According to RPBE ΔSCF on r2SCAN+rVV10 geometries, a surface Ta atom (bonded to 4 N, and to C of the adsorbate; 0.7 Å below the adsorbate-free surface's top heavy atom; one of 2 alike) beside reacted CF (split into C (on N and Ta) and F (on Ta)) on bare cubic TaN(100), distorted (coverage 0.65 per nm²) (remark: its lab check passed, but had no case like this; the thin slab distorts; the surface is metastable, as it has a lower form; the slab is probably too thin, so it may be 0.4 eV off; its calibration, in a metal, may not carry over; other products may be lower) has a core-level Ta 4f7/2 binding energy (from the Fermi level, calibrated to one measured line) of 23.49 eV.